compound; case; theory; remark; log₁₀ of the reaction probability per gas-surface collision at 300 °C, without blocking by the layer
Ru(PF3)5* → Ru(PF3)4* + PF3* on Ru(0001) precovered with 2.5 I atoms/nm²; A = 1.59 nm²; harmonic transition-state theory on r2SCAN+rVV10//rev-vdW-DF2; "the same calculation in rev-vdW-DF2 missed its lab check on clean surfaces' barriers; the layer has a lower arrangement that the search missed; the search may have missed a lower arrangement of the layer; the saddle is mainly another motion than the bond's breaking; further bonds break past the saddle"; -1.1
reaction MoH2Cp2* → MoH2(Cp)* + (Cp)* on Mo(110) precovered with 11.4 NH per nm²; A = 1.75 nm²; harmonic transition-state theory on optB88-vdW//rev-vdW-DF2; "the same calculation in rev-vdW-DF2 missed its lab check on clean surfaces' barriers; may be too fast, as any rise to the separated fragments isn't counted"; -13.0
Rh(CH2CHCH2)(CO)2(a) → Rh(CO)2(a) + CH2CHCH2(a) on Rh(111) precovered with 6.0 × 10¹⁴ NH/cm²; A = 1.01 nm²; harmonic transition-state theory on r2SCAN+rVV10//rev-vdW-DF2; "the same calculation in rev-vdW-DF2 missed its lab check on clean surfaces' barriers; the barrier may be too high, as the path starts above the reactants' lowest state; the layer rearranges into a higher form than its reference, and a lower one may exist; DFT didn't follow the whole path; the slab's lower magnetic state isn't used; may be too fast, as any rise to the separated fragments isn't counted"; 0.0